Simulation summary

crystal	symmetry	system	functional	remark	E_vac − EF [eV]
ZnRuSrP	P4/nmm, #129	(1 0 0) face, 11.8 Å thick	HSE06	-	3.50
MnFe2Ni3	C2/m	(100) surface, 3.7 Å film	r²SCAN+rVV10	-	4.08
Heusler SnNi2Nb	-	(1 1 0) face, 6.5 Å thick	HSE06	-	4.70
SnPd8	I4/mmm, #139	(1 1 0) face, 11.7 Å thick	HSE06	doubtful	4.90
GeSe	-	Al substituting for Ge in a sheet, 11.1% Al	PBEsol	doubtful	3.60
naquite (iron monosilicide)	-	(0 0 1) face, 4.4 Å thick	HSE06	doubtful	4.05
V3Au2	I4/mmm	(110) surface, 6.5 Å film	r2SCAN	-	4.68
PdIrNb2Si2	Pmc21, #26	(0 1 0) face, 22.0 Å thick	r2SCAN	-	4.47
In6PtSr2	P-3m1, #164	(10-10) face, 11.2 Å thick	r2SCAN	-	3.07
Ga2Au8Sc	C2/m, #12	(0 0 1) face, 19.4 Å thick	HISS	-	4.40
Ta4GeSi	P4/mcc, #124	(1 0 1) face, 3.9 Å thick	r²SCAN+SOC	-	4.25
Mo4VGeSi2	I4/mcm, #140	(1 0 1) face, 8.6 Å thick	HSE06	-	4.27
RuWTi2	P4/mmm, #123	(1 1 0) face, 4.3 Å thick	PBEsol	-	4.17
BaCa6	R-3	(10-10) surface, 9.5 Å film	optPBE-vdW	-	2.82
La2O	P4/mmm, #123	(1 1 0) face, 5.1 Å thick	HISS	-	2.33
InAgAu2Sb	P3m1, #156	(11-20) face, 4.3 Å thick	HSE06	doubtful	4.41
Ba4CaZn	P4/mmm	(110) surface, 8.7 Å film	PBEsol	-	2.43
WTa4	-	(100)-oriented film, ≈7-Å-thick layer, film plane {210} in the underlying cubic frame, outermost Ta exchanged for Nb	HISS	-	4.03
TiNbO4	Pmma	(100) surface, 3.9 Å film	N12	-	3.73
Ni2CoFe2	R-3m, #166	(10-11) face, 6.4 Å thick	r²SCAN+rVV10	-	4.65
La5NS4	I4/mmm, #139	(1 1 0) face, 8.6 Å thick	HSE06	-	1.96
Cu2Pt	P-3m1, #164	(10-10) face, 6.9 Å thick	HSE06	-	4.91
ZnTi2O	Cmcm, #63	(0 0 1) face, 4.1 Å thick	PBEsol	-	3.49
ZnIrLa	Pnma, #62	(1 0 0) face, 10.6 Å thick	r2SCAN	-	4.01